Simulation summary

crystal  symmetry  method  remark  magnetic moment [μB per atom]
TlSrBiCl<sub>6</sub>  P3, #143  r2SCAN+rVV10  -  0.00
Al2Ge2Nd  P-3m1  r²SCAN  4f moments left out  0.00